{"compound": "GaAl₃Fe₆Re₆", "space_group": "Fmm2", "method": "DFT (PBEsol)", "average DOS within approximately ±0.4 eV of the Fermi level [states/eV per atom]": 0.944, "electron spin polarization in an energy window around EF [%]": -10.89, "maximum local spin moment [μ_B]": 2.164}
{"compound": "WMo2O8", "space_group": "P-3m1", "method": "DFT (LDA)", "volume [Å3/atom]": 14.7}
{"compound": "Sn₂Al₃RuY₃", "space_group": "P31m", "system": "V_Sn⁰ defect, 27-atom supercell, referenced to the pure elements", "method": "r2SCAN+rVV10+SOC", "remark": "doubtful: it includes the strain energy of another functional's geometry", "formation energy [eV]": 2.70}
{"compound": "MgPb₄Se₄S", "space_group": "I4", "method": "PET-MAD-S 1.6 (machine-learned potential)", "elastic stiffness constant C44 [GPa]": 13.48, "highest Gamma-point phonon wavenumber of the calculated cell [cm-1]": 231.3, "formation energy referenced to the I4 phases of Pb₄MgS₅ and Pb₄MgSe₅ [meV per atom]": -1.925, "isotropic Poisson ratio (VRH)": 0.287, "speed of sound (longitudinal, polycrystalline) [km/s]": 3.287, "S-wave velocity of the polycrystalline material [km/s]": 1.796}
{"compound": "beta-magnesium orthosilicate", "measured": "Mg2SiO4 (forsterite, olivine, Pnma): band gap 8.8 eV (approximate)", "method": "hybrid DFT (HSE06)", "theoretical maximum bandgap in the neighbourhood of the Fermi energy [eV]": 6.653, "theoretical E_LUMO − E_HOMO [eV]": 6.653}
{"compound": "Ta₂AlLaO₈", "space_group": "Cm", "system": "Al_Ta⁰ defect (site 2 of 2), supercell of 24 atoms", "method": "EV93", "remark": "doubtful: the run may have ended in a false, metastable or unconverged electronic or spin state", "total spin magnetic moment of the cell [μ_B]": 0.003, "maximum local spin moment [μ_B]": 0.007}
{"compound": "BiSnSe₃", "space_group": "R3̄", "method": "PBEsol+D3(BJ)", "E_form [eV/atom]": -0.29}
{"compound": "alpha-lithium azide", "system": "(010) facet, 11.5 Å thick film", "method": "DFT (PBEsol)", "CBM depth below vacuum [eV]": 2.12}